Computed values

[r2SCAN] Au2NbGa (P4/mmm): Au 5d partial density of states at the Fermi level per eV per Au atom = 0.12, Nb 4d partial density of states at the Fermi level per eV per Nb atom = 0.97, Ga 4s partial density of states at the Fermi level per eV per Ga atom = 0.14, Ga 4p partial density of states at the Fermi level per eV per Ga atom = 0.30
[r2SCAN] strontium gallium tantalate (Sr2GaTaO6) (I4/m, No. 87): average Sr Bader charge = 1.63 e, average Ga Bader charge = 2.04 e, average Ta Bader charge = 2.98 e, average O Bader charge = -1.38 e
[r2SCAN] chromium gallium carbide (Cr2GaC) (R-3m, No. 166): ρλ along the worst axis = 47.6 ×10⁻¹⁶ Ω m²
[r2SCAN] Ta4GeSiC2 (P-6m2, No. 187): ε_1 at 633 nm = 4.4, ε″(633 nm) = 25
[r2SCAN] CeY3Ru3 (R3m, No. 160): interband imaginary permittivity ε″ at 3 eV = 19, interband imaginary permittivity ε″ at 5 eV = 7.8
[r2SCAN+U] Li3Ni2F7 (Cmc2_1, No. 36): m*_DOS (electrons) = 17 mₑ, N_C (300 K) = 1.8e+21 cm⁻³, splitting between the lowest CB and the next like-spin CB = 0.00 eV, m_h = 5.2 mₑ, valence-band density-of-states effective mass = 8.2 mₑ, VB effective density of states at 300 K = 5.9e+20 cm⁻³
[r2SCAN] Cs2LiLa(BO3)2 (Pbcm, No. 57): Pugh ratio (K/G) = 2.20, longitudinal speed of sound = 4.40 km s⁻¹, transverse elastic wave velocity v_t = 2.34 km s⁻¹, mean sound speed = 2.62 km s⁻¹, Debye temperature = 310 K, κ_L,min = 0.80 W/mK
[r2SCAN] LiCe2Ir4Si3 (P-4m2, No. 115): saturation magnetization = 0.13 T, Fermi-level spin polarization = 40 %
[r2SCAN] CaRh2Zn4 (P4_2/mnm, No. 136): spectral extent of optical hyperbolicity = 0.00 eV, average interband ε₂ between 800 and 2500 nm = 32
[r2SCAN shifted to the HSE06 gap + SOC] Li2Tl3Br5 (Immm, No. 71): calculated absorption onset energy minus bandgap = 0.46 eV, energy at which direct absorption first reaches 10 per micrometre = 3.83 eV, absorption coefficient at 589 nm from direct transitions = 0.00 per μm, η_max of an ideal 0.5 μm thick solar cell (direct transitions only) = 3.6 %
[r2SCAN] pre-perovskite lead titanate: shear modulus of elasticity = 42.0 GPa, Young's modulus = 104 GPa, Poisson coefficient = 0.24, ρ = 6.84 g/cm^3, bulk modulus −V(∂P/∂V) = 60.6 GPa, A_U = 0.62; vs experimental value: PbTiO3 (P4mm): Young's modulus = 81 GPa (298 K), density = 7.9 g/cm³ (single crystal); PbTiO3 (perovskite, P4mm): Poisson's ratio = 0.2 (ceramic, approximate); PbTiO3 (tetragonal perovskite, P4mm): bulk modulus = 82.4 GPa (298 K, Birch-Murnaghan fit with K0' fixed at 4, high-pressure X-ray diffraction)
[r2SCAN] ZrVAg (P4/nmm): abs(C_Q) for V = 2.57 MHz, V NQR frequency ν_NQR (highest line) = 0.493 MHz, zz component of the Ag electric-field-gradient tensor in its principal axis system = -1.90 ×10²¹ V/m², EFG asymmetry parameter η at the Ag site = 0.09